Computed values

1. Ce-alloyed polar Pca2₁ ZrO2 with Ce on 12.5% of cation sites, (001) film at +2% biaxial strain, one quasi-random Zr28Ce4O64 cell, uniform polarization reversal with the polar and spacer layers swapping roles: DFT-LDA (remark: not checked against measurements) switching barrier 22.5 meV per formula unit, energy of the reversed state relative to the start, with the dopants left in place 3.9 meV per formula unit, spontaneous polarization (half the charge switched along c) 44.4 μC/cm²
2. a-InZnO (In:Zn = 5:1), O atom (bonded to 3 In; 3.83 Å from the defect) at an O vacancy holding two H (charge 0; as two H on metals; the missing O was bonded to 2 In and 1 Zn; nearest metals Zn at 1.9 Å, In at 2.2 Å, In at 2.4 Å, Zn at 3.2 Å and In at 3.4 Å): LAK on r²SCAN geometries (remark: such values missed their lab check; a learned potential made the glass; the structure isn't a minimum in HSE06) quadrupole coupling C_Q of ¹⁷O 4.58 MHz
3. diamond cubic silicon in Fd-3m, complex of substitutional antimony and substitutional zinc, in its lowest form at each charge: DD-r²SCAN relaxation volume (charge -1, Fermi level at the valence band top) 12.5 Å³, relaxation volume (charge -1, Fermi level at the conduction band bottom) 15.2 Å³, slope of the formation energy with tensile biaxial strain in the (001) plane (charge -1, Fermi level at the valence band top) -98 meV/%, slope of the formation energy with tensile strain under uniaxial stress along [110] (charge -1, Fermi level at the valence band top, minimum over orientations) -49 meV/%, slope of the formation energy with tensile strain under uniaxial stress along [110] (charge -1, Fermi level at the valence band top, maximum over orientations) -42 meV/%
4. fluorinated m-HfO2(-111) (18.3 F/nm²), recoil ejection of HfF from the surface, kick along the outward normal to the group HfF as a whole, which has 3 Hf-O and 4 Hf-F bonds to the surface and whose Hf lies 1.78 Å below the highest atom, 1.31 nm² cell at 0 K: PBEsol on r²SCAN geometries (remark: not checked against measurements) frozen-atom removal energy (to take neutral HfF far away with every atom frozen) 19.78 eV